ZrTi2Rh3 [P4/mmm] / r2SCAN / AU: 0.33
YCo3O6 [C2/m] / r2SCAN / E_above_hull: 10 meV/atom
SiO2(100) (I-42d)/InGaP2(100) [zincblende (110)] stack / r2SCAN+rVV10 / ideal work of separation: 0.87 J/m2 / interface dipole potential step ΔV: 0.10 eV
FeNiRh2 [I4/mmm] / r2SCAN+SOC / orbital magnetic moment of iron with spins along [110]: 0.056 μ_B / μ_orb of Fe (spins ∥ c): 0.044 μ_B
CrPt2Sn4 [R-3m] / r2SCAN / Vzz at the Pt nucleus: -3.84 ×10²¹ V/m² / EFG asymmetry (Pt): 0.00
GeAs4Se7 [P-3m1] / r2SCAN+SOC (remark: The undoped crystal's own electrons and holes change the coefficient by 10 μV/K or more up to 10¹⁹ per cm³ at 600 K and up to 10²⁰ at 900 K, and the second set's often at heavier doping and lower temperature too. Those values, of which some even have their sign reversed, hang on the gap, and on giving electrons and holes the same relaxation time. r2SCAN usually makes a gap too narrow. HSE06 gives these bands a gap of 0.66 eV) / thermoelectric power of the undoped crystal parallel to the c axis at room temperature: 911 μV/K / thermoelectric power of the undoped crystal parallel to the c axis at 600 K: 519 μV/K / thermoelectric power of the undoped crystal parallel to the c axis at 900 K: 292 μV/K
Cu3Mo2O9 [P-1], 300 K / r2SCAN / percentage contribution of four-phonon processes to the scattering of heat-carrying phonons: 15 / percent of lattice heat conduction due to interband phonon tunneling: 38
Zn2In2S5 [R3m] / r2SCAN+SOC (remark: The undoped crystal's own electrons and holes change the coefficient by 10 μV/K or more up to 10¹⁹ per cm³ at 600 K and up to 10¹⁹ at 900 K, and the second set's often at heavier doping and lower temperature too. Those values, of which some even have their sign reversed, hang on the gap, and on giving electrons and holes the same relaxation time. r2SCAN usually makes a gap too narrow. HSE06 gives these bands a gap of 0.85 eV) / thermoelectric power of the undoped crystal parallel to the c axis at 900 K: -286 μV/K
osmium ditelluride (OsTe2) [Pnnm], fluorine substituting for tellurium / DD-RSH-CAM / (+1/0) donor level above the valence band: 0.14 eV / donor ionization energy (+1/0): 0.86 eV / acceptor ionization energy (0/-1): 0.40 eV / (0/-1) acceptor level below the conduction band: 0.59 eV
SrMnIrAs2 [I-4m2] / r2SCAN / Vzz at the Ir nucleus: 8.87 ×10²¹ V/m² / EFG asymmetry (Ir): 0.01 / magnitude of CQ(Ir): 175 MHz / highest Ir NQR frequency: 87.5 MHz
IrPt3Sn4 [P2/m], Mössbauer hyperfine parameters of 193Ir / r2SCAN / Mössbauer quadrupole splitting of iridium: -3.14 mm/s / Vzz at the Ir nucleus: -20.2 ×10²¹ V/m² / EFG asymmetry (Ir): 0.21
LaAu4Ga4 [P42/nmc] / r2SCAN / Vzz at the Au nucleus: -8.75 ×10²¹ V/m² / EFG asymmetry (Au): 0.62
Ba2OTe [P4/nmm], fluorine substituting for oxygen / r2SCAN+rVV10 with HSE06 band edges (remark: further charges may be stable) / (+1/0) donor level above the valence band: 2.58 eV
Ca3In2As4 [Pnnm], gadolinium substituting for calcium, Wyckoff position 2a (0, 0, 0) / r2SCAN+rVV10 with HSE06 band edges (remark: 4f levels left out) / (+1/0) donor level above the valence band: 0.87 eV / donor ionization energy (+1/0): 0.01 eV
PuAuAs2 [P4/nmm] / r2SCAN / Vzz at the Au nucleus: 1.89 ×10²¹ V/m² / EFG asymmetry (Au): 0.00 / magnitude of CQ(Au): 25.0 MHz / highest Au NQR frequency: 12.5 MHz
a-Al2Ca2O5/GaN gate stack / r2SCAN (remark: a learned potential made the glass) / insulator density: 2.852 g cm⁻³ / insulator ε∞: 2.837